DFT results

r2SCAN meta-GGA run on Ba3 K5 Mo4 Nb4 O24 (C2, monoclinic) finished: atomic volume = 12.9 A^3/atom
r²SCAN+rVV10 run on NiS2 (nickel disulphide) (P21/c, monoclinic) finished: mass per unit volume = 4.13 g/cc, cohesive energy of the solid = 4.04 eV atom⁻¹, density of states at the Fermi energy = 0.046 per eV per atom [observed: NiS2 (vaesite, Pa-3): density 4.435 g/cm³ (298 K, X-ray cell volume)]
r²SCAN+U run on In3 Ni1 O6 (R-3, rhombohedral) finished: atomic volume = 11.9 A^3/atom
r2SCAN meta-GGA run on Na4Ba8IBr3O24 (Pm-3m) finished: mass per unit volume = 5.78 g/cc, decomposition energy ΔEd (compound minus competing phases) = 46 meV/atom, cohesive energy of the solid = 4.02 eV atom⁻¹